At the AM05 level, Sc2SiAl (space group Pmma) (on the lattice of Sc2GaAl) shows a N(E) within ~0.2 eV of EF of 0.830 states/eV per atom.
According to SG4, orthorhombic RuV5 (space group No. 65) (-1.5% (100) biaxial strain) has a N(E) within ~0.2 eV of EF of 0.913 states/eV per atom, an energy relative to the unstrained structure of 5.771 meV atom⁻¹ and an average in-plane stress (σxx + σyy)/2 (tensile > 0) of -4.910 GPa.